monoclinic Ba4GeTeIBr (P2/m); SCAN (remark: doubtful: it includes the strain energy of another functional's geometry); energy of mixing from Ba4GeTeI2 and Ba4GeTeBr2 in the P2/m structure: -7.407 meV/atom